Computed values

α-cristobalite SiO2(101) with 4.9 single silanols per nm², etch step (*O)3ZrF + HF(g) → (*O)2ZrF2···*OH (HF adding across the Zr-O back bond; Zr in place of the reacting Si atom), 1.63 nm² cell
functional: transition-state theory on r2SCAN+rVV10
remark: this method missed its lab check on barriers; a lower adsorbed state, with the proton already passed, may exist; a lower path may exist
log10 of the rate constant of crossing the barrier in s⁻¹ (from the adsorbed state, 25 °C): 6.8
log10 of the rate constant of crossing the barrier in s⁻¹ (from the adsorbed state, 250 °C): 9.5
log10 of the rate constant of crossing the barrier in s⁻¹ (from the adsorbed state, 600 °C): 10.9

otherwise H-covered silicon(001)-2×1, strained by +3.0% in-plane, reaction Cl* + H* → HCl(g) (recombinative desorption) with one atom from each of two neighbouring top atoms that aren't dimerised (SiH-Cl and SiH-H), lateral cell area of 2.51 nm²
functional: transition-state theory on rev-vdW-DF2//r2SCAN+rVV10
remark: r2SCAN+rVV10 missed its lab check on barriers; a lower path may exist
log10 of the rate constant of crossing the barrier in s⁻¹ (400 °C): -1.7
log10 of the rate constant of crossing the barrier in s⁻¹ (600 °C): 1.6
log10 of the rate constant of crossing the barrier in s⁻¹ (800 °C): 3.8
log10 of the rate constant of crossing the barrier in s⁻¹ (1000 °C): 5.2